AlMn2C (P63/mmc)
functional: r2SCAN
ΔHf: -0.20 eV per atom

OsCuBa2O6 (I4/m)
functional: r2SCAN
ΔHf: -1.95 eV per atom

Ir5Rh (P4/mmm)
functional: r2SCAN+rVV10
ΔHf: -0.01 eV per atom

lutetium monogermanide (LuGe) (Cmcm)
functional: r2SCAN
ΔHf: -0.88 eV per atom